Computed values

Compound & Symmetry & Functional & Mean first-shell distance ⟨R⟩ for the Sb site [Å] \\
\hline
LaCoSb3 & C2/m & PBEsol & 2.727 \\
monoclinic AlBSb$_2$ & C2/m, monoclinic & rev-vdW-DF2 & 2.327 \\